Calculated properties

post-reactive complex for InCl<sub>3</sub> + Ga(CH<sub>3</sub>)<sub>3</sub> → In(CH<sub>3</sub>)Cl<sub>2</sub> + Ga(CH<sub>3</sub>)<sub>2</sub>Cl (ligand exchange, gas phase), singlet by ωB97X-D3(BJ) → Ga–Cl distance (bond formed in the reaction) 2.38 Å, Mayer bond order of the Ga–Cl bond formed in the reaction 0.52
Ga(CH<sub>3</sub>)<sub>2</sub>Cl + HCl → Ga(CH<sub>3</sub>)Cl<sub>2</sub> + CH<sub>4</sub> (gas-phase protonolysis) by ωB97X-D3(BJ) → interatomic distance R(Ga-Cl) of the newly created bond in the first product 2.13 Å, Mayer bond order between the newly bonded Ga and Cl atoms in the first product 1.12, Ga Hirshfeld charge (first product) 0.52 e, H-C distance (new bond, second product) 1.10 Å, Mayer bond order of the new H-C bond in the second product 1.00